Calculated properties

LDA on r²SCAN+rVV10 geometries gives a freestanding (210)-oriented brookite (Pbca) TiO2 film 5 cation layers thick (indexing cell: 9.2 × 5.4 × 5.1 Å, adsorbates: none) (remark: not checked against measurements; these methods wrongly put other TiO2 phases below rutile) an E − E_bulk(rutile, P42/mnm) of 190.9 meV per cation and an energy of the parent bulk crystal relative to bulk rutile (P42/mnm) of -31.7 meV per cation.